First-principles data

La3Cu4Ga4 (Immm); DFT-r2SCAN; crystal density 6.92 g/cc; energy above the lowest-energy combination of other phases 35 meV per atom; cohesive energy E_c 4.00 eV atom⁻¹; DOS(E_F) 0.80 per eV per atom